Simulation summary

[the study of a defect in DD-RSH-CAM (on r2SCAN's structures)] Be2MgN2 [P-3m1, No. 164], N monovacancy (V_N): E_C − E_D of the anion vacancy (DD-RSH-CAM) = 1.48 eV, DD-RSH-CAM acceptor ionisation energy of the defect, measured from the valence band edge = 5.14 eV, min(E_T − E_V, E_C − E_T) for the deepest defect level in DD-RSH-CAM = 1.48 eV
[the study of a defect in DD-RSH-CAM (on r2SCAN's structures)] SrK2Br3Cl [P-4, No. 81], Br monovacancy (V_Br): E_C − E_D of the anion vacancy (DD-RSH-CAM) = 1.30 eV, DD-RSH-CAM acceptor ionisation energy of the defect, measured from the valence band edge = 6.80 eV, min(E_T − E_V, E_C − E_T) for the deepest defect level in DD-RSH-CAM = 1.30 eV
[the study of a defect in DD-RSH-CAM (on r2SCAN's structures)] Sc2O2S [P6_3/mmc, No. 194], O monovacancy (V_O): E_C − E_D of the anion vacancy (DD-RSH-CAM) = 1.27 eV, min(E_T − E_V, E_C − E_T) for the deepest defect level in DD-RSH-CAM = 1.86 eV
[the study of a defect in DD-RSH-CAM (on r2SCAN's structures)] BeK2O2 [P2_1/c, No. 14], O monovacancy (V_O): E_C − E_D of the anion vacancy (DD-RSH-CAM) = 2.57 eV, min(E_T − E_V, E_C − E_T) for the deepest defect level in DD-RSH-CAM = 3.49 eV
[the study of a defect in DD-RSH-CAM (on r2SCAN's structures)] Sr2CN2Cl2 [C2/m, No. 12], N monovacancy (V_N): E_C − E_D of the anion vacancy (DD-RSH-CAM) = 1.74 eV, DD-RSH-CAM acceptor ionisation energy of the defect, measured from the valence band edge = 6.06 eV, min(E_T − E_V, E_C − E_T) for the deepest defect level in DD-RSH-CAM = 1.74 eV